Computed values

Cs2CdTe2 (Ibam) by DD-r²SCANH -> calculated energy band gap 3.43 eV
Pd3AuBi2Sb6 (R-3), (0001) surface, 11.1 Å film by PET-OMat-S (machine-learned potential) -> surface energy γ 0.61 J/m^2
(110) V3Al surface (P4/mmm, no. 123), 8.6 Å thick by HSE06 -> electronic density of states near the Fermi level (within about 0.2 eV) 0.705 states/eV per atom
(010) alpha-osmium tetraphosphide surface (P21/c, no. 14), 14.0 Å thick by r²SCAN -> VBM depth below vacuum 5.61 eV
(11-20) HfZr2N surface (R-3m, no. 166), 6.4 Å thick by HSE06 -> electronic density of states near the Fermi level (within about 0.2 eV) 0.682 states/eV per atom
Ca2IrB (R3m, no. 160), Al-for-B substitution, 1 in every 13 substituted by BEEF-vdW -> electronic density of states near the Fermi level (within about 0.4 eV) 0.586 states/eV per atom
ilmenite CdSnO3 (R-3), S substituting for O, 1 in 24 by PBEsol -> substitution energy E_sub 2.60 eV
CrIr8 (I4/mmm) by PBEsol -> average volume per atom 13.7 Å3/atom
Na2MnBr2Cl2 (Pmm2, no. 25) by PBEsol -> K0 18 GPa
(100) MgCu5 surface (C2/m, no. 12), 3.9 Å thick by r²SCAN+D3(BJ)-ATM -> calculated energy band gap 0.00 eV
MgCdHg3S5 (R3m), Br substituting for S (next to 1 Cd and 3 Hg), 1 in 20 by N12 (remark: doubtful: it includes the strain energy of another functional's geometry) -> substitution energy E_sub 0.15 eV
TaWN2 (Cmc21), (110) surface, 8.1 Å film by r²SCAN -> surface energy γ 2.32 J/m^2
(0001) Fe4CoAl2 surface (R-3m, no. 166), 11.5 Å thick by PBEsol -> E_vac − EF 4.44 eV
zirconium tritelluride (P21/m, no. 11), Hf-for-Zr substitution, 1 in every 8 substituted by r²SCAN+D3(BJ) -> length of lattice vector a 5.899 angstrom, b lattice parameter 3.918 angstrom, lattice constant c 10.21 angstrom, average bond length at the dopant site (8 nearest neighbors) 2.995 angstrom, per-atom volume change ΔV/V0 -0.161 %
(001) BaTiS4 surface (C2/c, no. 15), 13.9 Å thick by r²SCAN -> electron affinity 3.87 eV
Zr3S (Cmcm, no. 63) by PBEsol -> K0 128 GPa
B2 NiAl (Pm-3m), Nb substituting for Ni, 1 in 16 by r²SCAN -> electronic density of states near the Fermi level (within about 0.4 eV) 0.499 states/eV per atom
TiW3O8 (P2, no. 3) by OFR2 -> calculated energy band gap 0.00 eV
GaBP2 (P-4m2, no. 115), neutral Kr interstitial, 32-atom supercell, referenced to the pure elements by r²SCAN -> defect formation enthalpy ΔHf 7.90 eV
(11-20) lithium niobite surface (R3m, no. 160), 5.8 Å thick by HSE06 -> mean nearest-neighbour distance 1.951 angstrom, slab thickness between the outermost nuclei 4.228 angstrom, shortest nearest-neighbor distance 1.907 angstrom
ordered Mg0.25Cd0.5Zn0.25O (Cm, no. 8), N-for-O substitution (site 6 of 8), x_N = 6.25% by LDA -> total spin moment ms of the cell 1 Bohr magnetons, max. atomic spin moment ms 0.745 Bohr magnetons
GaB2N3 (Amm2, no. 38) by HSE06+BSE -> ground-state direct-exciton binding energy 0.472 eV, first bright exciton energy EX 4.074 eV, 589 nm refractive index with excitonic contributions included 2.274
LaPrLi2In10 (I4/mmm, no. 139) by PBEsol+U (remark: doubtful: the run may have ended in a false, metastable or unconverged electronic or spin state) -> net spin moment 0.19 Bohr magnetons per atom
(11-20) RbLaSe2 surface (R-3m, no. 166), 8.8 Å thick by HSEsol -> calculated lowest direct band-gap energy E_dir 3.027 eV